Simulation summary

With r2SCAN, we obtain for the neutral Li_i defect in MgCdZn2O4 (Pm, No. 6) (32-atom cell) a calculated widest gap near the Fermi level of 1.175 eV and a calculated gap between filled and empty levels of 0.000 eV.
Calculations on Sc12Ga4CN15 (R3m, No. 160) with HSE06 (remark: doubtful) yield a calculated widest gap near the Fermi level of 0.562 eV.
Calculations on a neutral Li interstitial in In2AlGaS6 (R3) (30-atom cell) with PBE yield a calculated widest gap near the Fermi level of 1.005 eV and a calculated gap between filled and empty levels of 0.000 eV.
Calculations on Sc2InGaN4 (R-3m, No. 166) with LDA yield a calculated widest gap near the Fermi level of 1.607 eV and a calculated gap between filled and empty levels of 1.607 eV.
With PBEsol0, we obtain for the neutral Vac_O defect (site 1 of 8) in Hf2TiVO8 (Pm, No. 6) (24-atom cell) (remark: doubtful) a calculated widest gap near the Fermi level of 1.724 eV.
Calculations on W4Se7Te (P3m1) with LDA yield a calculated widest gap near the Fermi level of 0.741 eV and a calculated gap between filled and empty levels of 0.741 eV.
With LDA, we obtain for TlAlPAs (P3m1, No. 156) a calculated widest gap near the Fermi level of 0.420 eV and a calculated gap between filled and empty levels of 0.000 eV.
With PBE+D3(BJ), we obtain for a neutral Mg vacancy (next to 4 Te) in Mg2Zn3SeTe4 (Cm) (30-atom cell) a calculated widest gap near the Fermi level of 0.632 eV and a calculated gap between filled and empty levels of 0.000 eV.
With LAK, we obtain for the neutral V_N defect in CuAu-ordered GaAlN2 (P-4m2, No. 115) (32-atom cell) a calculated widest gap near the Fermi level of 2.512 eV and a calculated gap between filled and empty levels of 0.476 eV.
With revTPSS, we obtain for Si substituting for N (site 5 of 6) in ScAl5N6 (Cm) (1 in 18) a calculated widest gap near the Fermi level of 1.772 eV and a calculated gap between filled and empty levels of 0.000 eV.
Calculations on Ga4TeSe2S (P3m1, No. 156) with PBE+D3(BJ) yield a calculated widest gap near the Fermi level of 0.557 eV and a calculated gap between filled and empty levels of 0.557 eV.
Calculations on the neutral F_i defect in KAuF4 (potassium tetrafluoroaurate(III)) (I4/mcm, No. 140) (24-atom cell) with PBE+D3(BJ) yield a calculated widest gap near the Fermi level of 1.168 eV and a calculated gap between filled and empty levels of 0.305 eV.